r2SCAN run on Mo at the Σ3 (112)[1-10] symmetric tilt grain boundary in fcc Cu, 1.6 solute atoms per nm² (remark: this method missed its lab check) finished: segregation energy at the most favorable segregation site, referenced to the lowest-energy bulk Cu site (negative means segregation is favorable) = -0.22 eV